Simulation summary

With r2SCAN, we obtain for a Si dangling bond (backed by two Ge and one Si) with added O near the interface of HfO2/SiO2 on Si0.75Ge0.25(001) strained to Si (0.6 Å deep in Si₀.₇₅Ge₀.₂₅ from interface 4, the bottom (001) face of Si₀.₇₅Ge₀.₂₅ in contact with SiO₂) (remark: one site in one model; the site was built around H, so may be tight; a lower structure may be missing; the passivant also bonds to other atoms; not checked against measurements) a binding energy with respect to atomic O (positive = exothermic binding), q = -1 → -1 of 7.77 eV, an O binding energy Eb (free-atom reference, EF at the Si₀.₇₅Ge₀.₂₅ VBM, positive = bound) of 7.49 eV, an energy released on binding a free O atom with the Fermi level in the middle of the Si₀.₇₅Ge₀.₂₅ band gap of 7.77 eV and a binding energy relative to an isolated O atom with the Fermi level at the conduction band minimum of Si₀.₇₅Ge₀.₂₅ (positive = bound) of 7.77 eV.
With HSE06, we obtain for a near-interfacial Si DB (three back bonds to C) with added O in a stack of SiO₂ on {0001}-oriented 4H-SiC (0.8 Å from the SiO₂/4H-SiC(0001) Si-face interface (interface 1), on the 4H-SiC side) (remark: one site in one model; the site was built around H, so may be tight; a lower structure may be missing; not checked against measurements) a binding energy with respect to atomic O (positive = exothermic binding), q = 0 → 0 of 4.35 eV.